When AsGa2In2P2Sb (#3) is calculated with sX-LDA, the direction-averaged hole mass mh (harmonic mean) is 0.099 m_0 and the alloy formation enthalpy from the Cmm2 parent compounds In2Ga2P3Sb and In2Ga2As3Sb is 1.927 meV per atom.